harmonic transition-state theory on r2SCAN+rVV10//rev-vdW-DF2 predicts that the reaction SiH3N(CH3)2* → N(CH3)2* + SiH3* on Ni-terminated δ-Ni2Si(100) (axes b < a < c) precovered with 5.7 CO per nm² (cell cross-section 1.05 nm^2) (remark: the same calculation in rev-vdW-DF2 missed its lab check on clean surfaces' barriers; the layer rearranges into a higher form than its reference, and a lower one may exist; only an estimate, as no saddle converged; may be too fast, as any rise to the separated fragments isn't counted) has a log10 of the reactive uptake coefficient at 300 °C, excluding site blocking by the layer of 0.0.
rev-vdW-DF2 predicts that a lone Ag adatom on W-terminated WC(0001) with nothing else adsorbed (remark: the same calculation in r2SCAN+rVV10 missed its lab check on barriers) has a hopping diffusion barrier E_hop along the lowest-barrier direction of 0.145 eV.
r2SCAN+rVV10 predicts that the reaction H2Se(g) → SeH* + H* (dissociative adsorption; SeH goes to the Ga atom and H to the As atom) at two bonded surface atoms (bare Ga and bare As) on clean (110) surface of GaAs (periodic surface cell, 1.35 nm²) (remark: not checked against measurements) has a pre-reaction adsorption energy, negative when bound of -0.89 eV and an E(product) − E(separated reactants) of -1.13 eV.
LAK on r2SCAN geometries gives an In atom (with a share of the trapped electrons; neighbours O at 2.09, 2.22, 2.25, 2.37 and 2.40 Å; nearest metal In at 2.89 Å; 3.95 Å from the defect) at interstitial H (charge -1; as a hydroxyl; nearest metals In at 2.5 Å, In at 2.5 Å, In at 2.6 Å, In at 2.9 Å and In at 2.9 Å) in amorphous In-Zn oxide (In:Zn = 5:1) (remark: such values missed their lab check, which had only other elements; a learned potential made the glass; the structure isn't a minimum in HSE06; it may ionize in a larger cell; metals trap two of the electrons, and in HSE06 such forms are almost never as stable as charge +1; includes a lasting rearrangement of the glass) a ¹¹⁵In quadrupole coupling C_Q (eQV_zz/h) of -271 MHz and an asymmetry parameter η of the electric field gradient tensor of 0.67.
PBEsol on rescaled r2SCAN geometries gives a free-standing wire, 1.49 nm across and running along [100], of tetragonal Al3Hf (space group I4/mmm) (D0₂₂ structure, 40 atoms per repeat, Al30Hf10) (remark: not checked against measurements; partly reconstructed from the ideal cut) an energy per atom relative to the bulk crystal at 0 K of 0.603 eV per atom and an excess energy normalized by the nominal surface area at 0 K of 2.12 J/m2.
r2SCAN predicts that an H on metal at interstitial H (charge -1) in amorphous In-Ga-Zn oxide (In:Ga:Zn = 2:1:2) (remark: such values missed their lab check, which had only other elements; a learned potential made the glass; some sites aren't minima in HSE06; some sites include a lasting rearrangement of the glass; most sites probably have a lower form) has a ⟨abs(C_Q)⟩ of ²H over 8 sites bonded to 1 In and 1 Zn of 0.053 MHz and a site-averaged ²H quadrupolar coupling magnitude abs(C_Q) over 5 sites bonded to 2 Zn of 0.057 MHz.
optB86b-vdW predicts that the antiparallel AbC AccA stacking of a GaSe-prototype AlS layer on a PtS2 layer (stacking notation starts at the bottom, capitals mark anions, common in-plane lattice imposed on the layers) (remark: not checked against measurements) has a valence-band maximum (VBM) vs. vacuum above the slab of -5.999 eV and an E_CBM − E_vac (top side) of -4.488 eV.
HSE06 predicts that interstitial O near the a-SiO2/a-InGaZnO4 interface in structure model 2 (amorphous InGaZnO4 side of interface 2, depth 4.0 Å, bound to 2 In and 1 Zn in the +2 charge state, 2 In and 1 Zn in the -2 state) (remark: one site in one model; the defect moves or rebonds away from this site; its depth differs with its charge) has a total spin magnetic moment (q = -1) of 1 Bohr magnetons, a d_min of the O atom (bond to Zn, q = -1) of 1.967 angstrom, a partial charge of the oxygen atom from intrinsic atomic orbitals, charge state -1 of -0.71 e and a highest Hirshfeld atomic spin density, on O, q = -1 of 0.58 Bohr magnetons.